When CeCs₃La₂Se₆ (C2/m) is calculated with r2SCAN+rVV10, the magnetic moment at the Ce site is 1.02 Bohr magnetons. We ran r2SCAN+rVV10 shifted to the HSE06 gap on Cl₄CuGaTe₄ (P2₁/c) and found that its theoretical absorption onset relative to the band gap is 0.35 eV, its E_onset (direct absorption, α = 10/μm) is 1.84 eV and its theoretical maximum power conversion efficiency of a 0.5 μm thick solar cell from direct absorption is 20.8 %. When Cs₂LaNpSe₄ (P-3m1) is calculated with r2SCAN+rVV10, the magnetic moment at the Np site is 3.76 Bohr magnetons. When AgBiF₆Li₂ (R3) is calculated with DFT (r2SCAN), the distance to the convex hull is 27 meV atom⁻¹, the atomization energy per atom is 3.88 eV/atom, the volumetric mass density is 6.24 g/cm³ and the heat of formation with spin-orbit effects included is -2.465 eV/atom.